HSE06 on r2SCAN geometries predicts that an H on metal at an O vacancy holding one H (charge -1; with two electrons trapped on metals) in low-density amorphous InGaZnO4 (5.53 g/cm³) (remark: such values missed their lab check, which had only other elements; a learned potential made the glass; some sites may ionize in a larger cell; some sites aren't minima in HSE06; some sites include a lasting rearrangement of the glass; most sites are probably less stable than at charge +1) has a size of the quadrupole coupling C_Q of ²H (mean over 24 sites) of 0.068 MHz, a size of the quadrupole coupling C_Q of ²H (lowest of 24 sites) of 0.024 MHz, a size of the quadrupole coupling C_Q of ²H (highest of 24 sites) of 0.093 MHz, a scatter (1σ) of the size of the quadrupole coupling C_Q of ²H (over 24 sites) of 0.016 MHz, a size of the quadrupole coupling C_Q of ²H (mean over the 5 sites where it's bonded to 1 Ga) of 0.073 MHz and a size of the quadrupole coupling C_Q of ²H (mean over the 6 sites where it's bonded to 1 Ga and 1 Zn) of 0.075 MHz.